First-principles data

the aqueous cleavage of the Sn-O bond of Sn(CH3)2(OH)-OSn(OH)2CH3 (a cluster model of a tin-oxo resist) by H2O2 (keeping its O-O bond) (3 additional explicit waters, etchant concentration 1 mol/L, via initial coordination of the entering group to the metal) was studied in ωB97M-V/C-PCM//B3LYP-D4 (remark: this method missed its lab check; includes the metal's uptake of water; the metal may hold too few waters; forms with a further bridge, which can be much lower, were left out), where its ΔG of the reactant complex vs. separated reactants (25 °C) equals -17.3 kJ mol⁻¹, its free energy of TS1 (Sn–O formation with H transfer) relative to the isolated reactants at 25 °C equals 11.2 kJ mol⁻¹, its Gibbs free energy of the intermediate (bond intact, new non-water ligand on the metal) relative to the separated reactants at 25 °C equals -19.9 kJ mol⁻¹ and its Gibbs free energy change from the separated reactants to the product complex at 25 °C equals -6.2 kJ mol⁻¹.
Se-substituted GaP (F-43m, P-site dopant fraction 6.25%, dopant concentration 1.5×10²¹ cm⁻³) (periodically doped with neutral impurities, r2SCAN cell parameters from before doping, excluding SOC) was studied in LAK on r2SCAN geometries (remark: not checked against measurements), where its v_doped/v_undoped (band velocity at the Fermi surface, supercell folding corrected) equals 1, its Bloch spectral weight of the unfolded band at the Fermi level EF equals 91 %, its site-projected band weight on Se (Fermi surface) equals 4.3 % and its fraction of the band on the replaced host atom prior to doping, at the Fermi surface equals 2.5 %.
Pd substituting for one Rh atom in the first layer of the Rh(111) surface was studied in r2SCAN+rVV10 on rescaled rev-vdW-DF2 geometries (remark: the same calculation in rev-vdW-DF2 missed its lab check on pure metals; the slab may have a lower magnetic state), where its ΔE_sub (Pd from Pd(s), Rh to Rh(s)) equals -0.18 eV and its E_seg (vs. equivalent site 4.3 Å deep, negative when this site is preferred) equals -0.50 eV.
the reaction CH4* → CH3* + H* on Si-terminated MnP-type RhSi(011) (axes b < a < c) precovered with 8.8 CH3 per nm² (periodic surface cell of 1.58 square nanometres) was studied in harmonic transition-state theory on rev-vdW-DF2 (remark: this method missed its lab check on clean surfaces' barriers; the layer has a lower arrangement that the search missed; the barrier may be too high, as the path starts above the reactants' lowest state; counts from the reactant's rearranged layer; the top may be too high, as its layer is in a higher form than the reactant's; the search may have missed a lower arrangement of the layer; the barrier may be too low, as DFT didn't follow the whole path), where its log10 of the unblocked reaction probability per gas-surface encounter at 300 °C (no blocking by the layer) equals -18.0.
Within one-shot HSE06 on r2SCAN+rVV10 orbitals and geometries, a free-standing (110) film of 8 cation layers cut from α-PbO2-type (Pbcn) GeO2 (indexed on a 4.3 × 5.3 × 4.8 Å cell, bare) (remark: this method missed its lab check; the k-mesh can miss a band edge) is found to have a bulk-referenced ionization potential (average of the two surfaces) of 9.15 eV.
Within harmonic transition-state theory on RPBE//rev-vdW-DF2, the reaction Ir(C2H4)2(acac)* → Ir(C2H4)2* + acac* on Ir(100) (acac: acetylacetonate) (remark: a bond is so stretched that an adsorbate may be little more than its pieces; it probably has a faster way to split; DFT didn't follow the whole path) is found to have a log10 of the reverse rate constant in s⁻¹ at 300 °C, per site at unit coverages of -0.7.
Within r²SCAN, the recoil ejection of W from the surface of H/W(110) at a coverage of 7.1 atoms/nm² (outward normal recoil of W (10 W-W, 3 W-H surface bonds, depth 1.07 Å below the top atom), cell area 0.85 nm², 0 K) is found to have a mean length of the W-W bonds anchoring it to the surface, before the kick of 2.91 Å, a mean length of its W-H bonds to the surface before the kick of 1.97 Å, a net atomic charge from Bader analysis of the W atom about to be kicked of 0.35 e, an average net atomic charge (Bader) per H atom bonded to it before the recoil is applied of -0.43 e and an average net atomic charge (Bader) per W atom bonded to it before the recoil is applied of 0.12 e.
Zn migration by the interstitial mechanism in Ta2N (P-31m) was studied in r²SCAN, where its Bader atomic charge of zinc in the transition-state configuration equals -0.72 e, its magnetic moment of Zn at the transition state equals 0 μB, its defect relaxation volume in the saddle-point configuration equals 14.9 Å³, its shortest Zn-Ta interatomic distance at the saddle point equals 2.21 Å and its shortest Zn-N interatomic distance at the saddle point equals 2.72 Å.